| Compound | Symmetry | System | Functional | Remark | Result |
|---|---|---|---|---|---|
| Ti3PN | Cmcm, #63 | (110) facet, t_film = 9.1 Å | GGA-PBEsol | - | γ_surf 2.59 J/m^2 |
| epsilon-SnCu3 | Pmmn, #59 | (001) facet, t_film = 9.6 Å | GGA-PBEsol | - | WF 4.42 eV |
| Ba2HgO2Br2 | C2/m | (010) surface, 8.5 Å film | GGA-PBEsol | - | EA 2.04 eV |
| NbVMo2F12 | I4/mmm | - | HSE06 hybrid DFT | not the ground state | largest single-site spin moment (m_max) 2.661 μ_B |
| InGaB2As4 | P1 | (010) surface, 7.4 Å film | BEEF-vdW | - | theoretical energy band gap 0.56 eV |
| Ga3MnY2 | P63/mmc, #194 | (10-10) facet, t_film = 4.8 Å | HSEsol | - | total magnetic moment per atom 0.58 μB per atom |
| GaHg2CuTe4 | I-42m, #121 | - | r2SCAN meta-GGA | - | ρ 6.944 g/cm³; nearest-neighbor distance averaged over all atoms 2.664 Å; a-axis lattice constant 6.259 Å; cell parameter along the c axis 12.76 Å; mean Te–neighbor distance (4 nearest neighbors) 2.731 Å |
| 1T-HfTe2 | P-3m1, #164 | iridium dopant on a hafnium site, sublattice concentration 1/9 | rev-vdW-DF2 | - | D(E) averaged from about 0.4 eV below to about 0.4 eV above E_F 0.265 states/eV per atom |
| Cu6Zn6In | C2/m | neutral In-on-Cu antisite (site 2 of 2), 26-atom cell, from the pure elements | MS-B86bl | doubtful: it includes the strain energy of another functional's geometry | energy of formation 1.38 eV |
| Al2Se3 | P3m1, #156 | two-dimensional (2D) nanosheet, 3L | r²SCAN+D3(BJ) | doubtful | WF 6.77 eV |
| CoZr6As2 | P31m, #157 | neutral arsenic-site vacancy, supercell size: 27 atoms | r2SCAN meta-GGA | - | D(E) averaged from about 0.4 eV below to about 0.4 eV above E_F 0.914 states/eV per atom |
| ScLa3O6 | Amm2, #38 | (010) facet, t_film = 4.7 Å | r2SCAN meta-GGA | - | EA 2.43 eV |